Computed values

With r2SCAN on HSE06 geometries, we obtain for palladium at the silicon position (Pd_Si) in 4H-SiC (4H polytype, charge -2, spin 1, on the hexagonal site of Si, about C3v symmetry, nucleus: C with 4 Si at 1.87 to 1.91 Å, 4.8 Å from the atom with the most spin, mean of 3 alike) (remark: the ground state is unsure) a Voronoi spin population of the atom of 0.010 electrons.